Calculated properties

When gaseous InH2(OiPr) (name: dihydrido(isopropoxo)indium) is calculated with binary-encounter-Bethe (BEB) theory on G0W0 levels//ωB97X-D3(BJ) (remark: not checked against measurements), the total electron impact ionisation cross-section at 70 eV is 15.9 Å², the total electron impact ionisation cross-section at 100 eV is 15.6 Å², the total electron impact ionisation cross-section at 200 eV is 12.7 Å², the total electron impact ionisation cross-section at 500 eV is 7.67 Å² and the total electron impact ionisation cross-section at 1000 eV is 4.71 Å².

We ran binary-encounter-Bethe (BEB) theory on G0W0 levels//ωB97X-D3(BJ) on gaseous Hdmae (name: 2-dimethylaminoethanol) (remark: not checked against measurements) and found that its total electron impact ionisation cross-section at 70 eV is 15.8 Å², its total electron impact ionisation cross-section at 100 eV is 15.6 Å², its total electron impact ionisation cross-section at 200 eV is 12.6 Å², its total electron impact ionisation cross-section at 500 eV is 7.45 Å² and its total electron impact ionisation cross-section at 1000 eV is 4.54 Å².

We ran binary-encounter-Bethe (BEB) theory on G0W0 levels//ωB97X-D3(BJ) on gaseous YH(NHMe)2 (name: hydridobis(methylamido)yttrium) (remark: not checked against measurements) and found that its total electron impact ionisation cross-section at 70 eV is 17.7 Å², its total electron impact ionisation cross-section at 100 eV is 17.0 Å², its total electron impact ionisation cross-section at 200 eV is 13.3 Å², its total electron impact ionisation cross-section at 500 eV is 7.70 Å² and its total electron impact ionisation cross-section at 1000 eV is 4.65 Å².

When gaseous BCl(OMe) (name: chloro(methoxo)boron) is calculated with binary-encounter-Bethe (BEB) theory on G0W0 levels//ωB97X-D3(BJ) (remark: not checked against measurements), the total electron impact ionisation cross-section at 70 eV is 9.72 Å², the total electron impact ionisation cross-section at 100 eV is 9.51 Å², the total electron impact ionisation cross-section at 200 eV is 7.59 Å², the total electron impact ionisation cross-section at 500 eV is 4.47 Å² and the total electron impact ionisation cross-section at 1000 eV is 2.72 Å².

We ran binary-encounter-Bethe (BEB) theory on G0W0 levels//ωB97X-D3(BJ) on gaseous InOCl (name: chlorooxoindium) (remark: not checked against measurements) and found that its total electron impact ionisation cross-section at 70 eV is 9.34 Å², its total electron impact ionisation cross-section at 100 eV is 9.25 Å², its total electron impact ionisation cross-section at 200 eV is 7.67 Å², its total electron impact ionisation cross-section at 500 eV is 4.73 Å² and its total electron impact ionisation cross-section at 1000 eV is 2.94 Å².

We ran binary-encounter-Bethe (BEB) theory on G0W0 levels//ωB97X-D3(BJ) on gaseous BH(NMe2)2 (name: bis(dimethylamino)borane) (remark: not checked against measurements) and found that its total electron impact ionisation cross-section at 70 eV is 19.4 Å², its total electron impact ionisation cross-section at 100 eV is 18.8 Å², its total electron impact ionisation cross-section at 200 eV is 14.9 Å², its total electron impact ionisation cross-section at 500 eV is 8.70 Å² and its total electron impact ionisation cross-section at 1000 eV is 5.26 Å².

We ran binary-encounter-Bethe (BEB) theory on Hartree-Fock orbitals with an ωB97M-V threshold on gaseous Ti(OMe)4(NHMe2) (name: (dimethylamine)tetramethoxotitanium) (remark: not checked against measurements) and found that its total electron impact ionisation cross-section at 70 eV is 28.3 Å², its total electron impact ionisation cross-section at 100 eV is 28.3 Å², its total electron impact ionisation cross-section at 200 eV is 23.4 Å², its total electron impact ionisation cross-section at 500 eV is 14.2 Å² and its total electron impact ionisation cross-section at 1000 eV is 8.69 Å².

When gaseous SnMe3(vinyl) (name: trimethyl(vinyl)tin) is calculated with binary-encounter-Bethe (BEB) theory on G0W0 levels//ωB97X-D3(BJ) (remark: not checked against measurements), the total electron impact ionisation cross-section at 70 eV is 19.5 Å², the total electron impact ionisation cross-section at 100 eV is 18.5 Å², the total electron impact ionisation cross-section at 200 eV is 14.2 Å², the total electron impact ionisation cross-section at 500 eV is 8.11 Å² and the total electron impact ionisation cross-section at 1000 eV is 4.86 Å².